{"formula": "reaction WOCl4(g) + 2/3 CH3CH2OH(g) → W(s) + 1/3 CO2(g) + CO(g) + 4 HCl(g)", "xc": "ωB97M(2) with measured sublimation enthalpies", "remark": "the same calculation in ωB97M-V missed its lab check", "reaction enthalpy at 298 K [eV]": 2.65}